RuNi2Pt3 (Amm2); PBEsol; magnetic moment per atom 0.23 μB/atom